Computed values

When Cd6Si2N (space group Fm-3m) is calculated with PET-OMAD-S (machine-learned potential), the arithmetic mean of the Voigt and Reuss shear moduli is 14.26 GPa, the Young's modulus (Voigt–Reuss–Hill average) is 40.31 GPa, the C11 is 104.0 GPa, the C12 is 63.94 GPa, the C44 is 11.33 GPa and the Poisson's ratio (Hill) is 0.413.
We ran LDA on Hg3ZnSeS2Te (space group Cm) and found that its arithmetic mean of the Voigt and Reuss shear moduli is 17.08 GPa, its Young's modulus (Voigt–Reuss–Hill average) is 46.81 GPa, its frequency of the highest optical mode at Γ in the computed cell is 288.0 cm^-1, its Poisson's ratio (Hill) is 0.370, its polycrystalline P-wave velocity is 3.328 km/s and its transverse sound velocity vt of the polycrystalline aggregate is 1.511 km/s.
When trigonal Ta5V (space group P-3m1, #164) is calculated with SevenNet-0 (machine-learned potential), the arithmetic mean of the Voigt and Reuss shear moduli is 17.19 GPa, the Young's modulus (Voigt–Reuss–Hill average) is 50.00 GPa, the C11 is 215.4 GPa, the C12 is 178.9 GPa, the C13 is 168.5 GPa and the C33 is 198.8 GPa.
We ran LDA on orthorhombic Zn2Hg2SeTe3 (space group Pmm2, #25) and found that its arithmetic mean of the Voigt and Reuss shear moduli is 19.34 GPa, its Young's modulus (Voigt–Reuss–Hill average) is 51.75 GPa, its frequency of the highest optical mode at Γ in the computed cell is 189.7 cm^-1, its Poisson's ratio (Hill) is 0.338, its polycrystalline P-wave velocity is 3.309 km/s and its transverse sound velocity vt of the polycrystalline aggregate is 1.637 km/s.
We ran PET-OMat-S (machine-learned potential) on TiNbSnC (space group P-3m1) and found that its arithmetic mean of the Voigt and Reuss shear moduli is 89.01 GPa, its Young's modulus (Voigt–Reuss–Hill average) is 220.8 GPa, its C11 is 256.8 GPa, its C12 is 88.28 GPa, its C13 is 79.35 GPa and its C33 is 268.1 GPa.
When monoclinic Rh3P3I4Cl2 (space group Cm, #8) is calculated with LDA, the arithmetic mean of the Voigt and Reuss shear moduli is 15.93 GPa, the Young's modulus (Voigt–Reuss–Hill average) is 42.30 GPa, the frequency of the highest optical mode at Γ in the computed cell is 536.6 cm^-1, the enthalpy of mixing ΔH_mix from the P3m1 end members RhPCl2 and RhPI2 is -1.725 meV atom⁻¹ and the Poisson's ratio (Hill) is 0.328.
When tetragonal Sc2RuAgC (space group P4/mmm, #123) is calculated with SevenNet-0 (machine-learned potential), the arithmetic mean of the Voigt and Reuss shear moduli is 24.34 GPa, the Young's modulus (Voigt–Reuss–Hill average) is 68.67 GPa, the C11 is 212.5 GPa, the C12 is 60.86 GPa, the C13 is 91.60 GPa and the C33 is 252.1 GPa.
We ran MACE-MPA-0 (machine-learned potential) on rhombohedral Rb2KAu3Bi2 (space group R-3m, #166) and found that its arithmetic mean of the Voigt and Reuss shear moduli is 3.69 GPa, its Young's modulus (Voigt–Reuss–Hill average) is 10.34 GPa, its C11 is 23.59 GPa, its C12 is 11.90 GPa, its C13 is 13.38 GPa and its C33 is 37.44 GPa.
We ran PET-OMat-S (machine-learned potential) on Co3Ir3Ni2Si4 (space group I-42m) and found that its arithmetic mean of the Voigt and Reuss shear moduli is 56.81 GPa, its Young's modulus (Voigt–Reuss–Hill average) is 155.2 GPa, its frequency of the highest optical mode at Γ in the computed cell is 401.2 cm^-1, its enthalpy of mixing ΔH_mix from the P-4m2 end members Ir3NiSi2 and Co3NiSi2 is 21.60 meV atom⁻¹, its Poisson's ratio (Hill) is 0.366 and its polycrystalline P-wave velocity is 5.167 km/s.
We ran GGA-PBEsol on ZnPbP2 (space group I-42d) and found that its arithmetic mean of the Voigt and Reuss shear moduli is 33.77 GPa, its Young's modulus (Voigt–Reuss–Hill average) is 86.24 GPa, its C11 is 92.85 GPa, its C12 is 50.19 GPa, its C13 is 49.43 GPa and its C33 is 96.03 GPa.
When trigonal SrVZnF6 (space group P312, #149) is calculated with GGA-PBEsol, the arithmetic mean of the Voigt and Reuss shear moduli is 21.87 GPa, the Young's modulus (Voigt–Reuss–Hill average) is 59.55 GPa, the C11 is 103.6 GPa, the C12 is 66.54 GPa, the C13 is 59.57 GPa and the C33 is 78.37 GPa.
We ran MACE-MPA-0 (machine-learned potential) on orthorhombic Co5Al (space group Cmmm, #65) and found that its arithmetic mean of the Voigt and Reuss shear moduli is 74.28 GPa, its Young's modulus (Voigt–Reuss–Hill average) is 194.4 GPa, its Poisson's ratio (Hill) is 0.309, its polycrystalline P-wave velocity is 5.835 km/s, its transverse sound velocity vt of the polycrystalline aggregate is 3.069 km/s and its elastic Debye temperature θD is 455.5 K.
We ran PET-MAD-S 1.6 (machine-learned potential) on rhombohedral In5Ga2As3Sb4 (space group R3m, #160) and found that its arithmetic mean of the Voigt and Reuss shear moduli is 24.17 GPa, its Young's modulus (Voigt–Reuss–Hill average) is 62.15 GPa, its C11 is 82.56 GPa, its C12 is 31.17 GPa, its C13 is 28.09 GPa and its C33 is 96.25 GPa.
When Ti2IrRhSb2 (space group P-4m2) is calculated with r²SCAN, the arithmetic mean of the Voigt and Reuss shear moduli is 66.91 GPa, the Young's modulus (Voigt–Reuss–Hill average) is 176.6 GPa, the frequency of the highest optical mode at Γ in the computed cell is 282.7 cm^-1, the enthalpy of mixing ΔH_mix from the F-43m end members TiRhSb and TiIrSb is 0.449 meV atom⁻¹, the Poisson's ratio (Hill) is 0.320 and the polycrystalline P-wave velocity is 5.247 km/s.
When KTlPb2Br6 (space group R3) is calculated with MACE-MPA-0 (machine-learned potential), the arithmetic mean of the Voigt and Reuss shear moduli is 5.33 GPa, the Young's modulus (Voigt–Reuss–Hill average) is 14.56 GPa, the C11 is 25.82 GPa, the C12 is 16.15 GPa, the C13 is 15.11 GPa and the C33 is 20.36 GPa.
We ran MACE-MPA-0+D3(BJ) (machine-learned potential) on monoclinic AlAsSe3 (space group C2/m, #12) and found that its arithmetic mean of the Voigt and Reuss shear moduli is 10.17 GPa, its Young's modulus (Voigt–Reuss–Hill average) is 26.69 GPa and its Poisson's ratio (Hill) is 0.312.
When tetragonal SrPtZnAl2 (space group I4mm, #107) is calculated with PET-OMat-S (machine-learned potential), the arithmetic mean of the Voigt and Reuss shear moduli is 26.14 GPa, the Young's modulus (Voigt–Reuss–Hill average) is 69.16 GPa, the C11 is 88.54 GPa, the C12 is 46.87 GPa, the C13 is 55.05 GPa and the C33 is 97.74 GPa.
We ran PET-OMat-S (machine-learned potential) on ZrAg5 (space group Cmmm) and found that its arithmetic mean of the Voigt and Reuss shear moduli is 24.53 GPa, its Young's modulus (Voigt–Reuss–Hill average) is 67.74 GPa, its Poisson's ratio (Hill) is 0.381, its polycrystalline P-wave velocity is 3.689 km/s, its transverse sound velocity vt of the polycrystalline aggregate is 1.619 km/s and its elastic Debye temperature θD is 205.2 K.
We ran PET-OMat-S+D3(BJ) (machine-learned potential) on rhombohedral Mg3InAlS6 (space group R3m, #160) and found that its arithmetic mean of the Voigt and Reuss shear moduli is 14.84 GPa, its Young's modulus (Voigt–Reuss–Hill average) is 41.10 GPa, its C11 is 79.88 GPa, its C12 is 49.50 GPa, its C13 is 44.61 GPa and its C33 is 98.58 GPa.
When RbLi2AsBr6 (space group R-3) is calculated with PET-OMAD-S (machine-learned potential), the arithmetic mean of the Voigt and Reuss shear moduli is 7.00 GPa, the Young's modulus (Voigt–Reuss–Hill average) is 17.84 GPa, the C11 is 30.30 GPa, the C12 is 9.40 GPa, the C13 is 5.87 GPa and the C33 is 19.38 GPa.
We ran LDA on cubic RbKO (space group F-43m, #216) and found that its arithmetic mean of the Voigt and Reuss shear moduli is 12.04 GPa, its Young's modulus (Voigt–Reuss–Hill average) is 32.46 GPa, its C11 is 72.43 GPa, its C12 is 17.19 GPa and its C44 is 6.37 GPa.
We ran PET-MAD-S 1.6 (machine-learned potential) on tetragonal Rb2NaLiSe2 (space group P-4m2, #115) and found that its arithmetic mean of the Voigt and Reuss shear moduli is 12.14 GPa, its Young's modulus (Voigt–Reuss–Hill average) is 31.02 GPa, its C11 is 42.99 GPa, its C12 is 10.45 GPa, its C13 is 17.32 GPa and its C33 is 33.28 GPa.
We ran PET-OMat-S+D3(BJ) (machine-learned potential) on SrGaSb (space group P3m1) and found that its arithmetic mean of the Voigt and Reuss shear moduli is 17.61 GPa, its Young's modulus (Voigt–Reuss–Hill average) is 46.07 GPa, its C11 is 76.69 GPa, its C12 is 21.17 GPa, its C13 is 36.62 GPa and its C33 is 38.08 GPa.
We ran PET-OMat-S (machine-learned potential) on triclinic NaAgHgGeSSe3 (space group P1, #1) and found that its arithmetic mean of the Voigt and Reuss shear moduli is 10.20 GPa, its Young's modulus (Voigt–Reuss–Hill average) is 27.61 GPa, its frequency of the highest optical mode at Γ in the computed cell is 338.7 cm^-1, its Poisson's ratio (Hill) is 0.354, its polycrystalline P-wave velocity is 2.985 km/s and its transverse sound velocity vt of the polycrystalline aggregate is 1.419 km/s.
We ran PET-MAD-S 1.6+D3(BJ) (machine-learned potential) on Cd2Hg3STe4 (space group R3m) and found that its arithmetic mean of the Voigt and Reuss shear moduli is 10.05 GPa, its Young's modulus (Voigt–Reuss–Hill average) is 28.00 GPa, its C11 is 62.02 GPa, its C12 is 34.89 GPa, its C13 is 31.61 GPa and its C33 is 71.98 GPa.
When hexagonal CsNbS2 (space group P-6m2, #187) is calculated with GGA-PBEsol, the arithmetic mean of the Voigt and Reuss shear moduli is 46.91 GPa, the Young's modulus (Voigt–Reuss–Hill average) is 116.7 GPa, the C11 is 139.8 GPa, the C12 is 50.77 GPa, the C13 is 32.24 GPa and the C33 is 174.6 GPa.
We ran GGA-PBEsol on TiTaMoAl (space group F-43m) and found that its arithmetic mean of the Voigt and Reuss shear moduli is 54.04 GPa, its Young's modulus (Voigt–Reuss–Hill average) is 147.6 GPa, its C11 is 222.7 GPa, its C12 is 163.7 GPa, its C44 is 80.98 GPa and its Poisson's ratio (Hill) is 0.366.
When orthorhombic OsCu5 (space group Cmmm, #65) is calculated with HSE, the arithmetic mean of the Voigt and Reuss shear moduli is 56.42 GPa, the Young's modulus (Voigt–Reuss–Hill average) is 151.9 GPa, the Poisson's ratio (Hill) is 0.346, the polycrystalline P-wave velocity is 4.580 km/s, the transverse sound velocity vt of the polycrystalline aggregate is 2.220 km/s and the elastic Debye temperature θD is 321.9 K.
When hexagonal V4AuSiC2 (space group P-6m2, #187) is calculated with GGA-PBEsol, the arithmetic mean of the Voigt and Reuss shear moduli is 102.3 GPa, the Young's modulus (Voigt–Reuss–Hill average) is 265.2 GPa, the C11 is 344.9 GPa, the C12 is 138.0 GPa, the C13 is 156.6 GPa and the C33 is 352.8 GPa.
We ran PET-MAD-S 1.6 (machine-learned potential) on tetragonal Hf2Ir (space group I4/mmm, #139) and found that its arithmetic mean of the Voigt and Reuss shear moduli is 49.59 GPa, its Young's modulus (Voigt–Reuss–Hill average) is 133.1 GPa, its C11 is 189.2 GPa, its C12 is 151.7 GPa, its C13 is 111.5 GPa and its C33 is 160.4 GPa.
When orthorhombic RbSc2Cl7 (space group Cmmm, #65) is calculated with PET-MAD-S 1.6 (machine-learned potential), the arithmetic mean of the Voigt and Reuss shear moduli is 20.01 GPa, the Young's modulus (Voigt–Reuss–Hill average) is 51.38 GPa, the Poisson's ratio (Hill) is 0.284, the polycrystalline P-wave velocity is 4.998 km/s, the transverse sound velocity vt of the polycrystalline aggregate is 2.747 km/s and the elastic Debye temperature θD is 305.7 K.
We ran PET-OMat-S (machine-learned potential) on Be4Zn4S7Se (space group P3m1) and found that its arithmetic mean of the Voigt and Reuss shear moduli is 42.50 GPa, its Young's modulus (Voigt–Reuss–Hill average) is 107.3 GPa, its C11 is 129.6 GPa, its C12 is 48.42 GPa, its C13 is 38.06 GPa and its C33 is 169.5 GPa.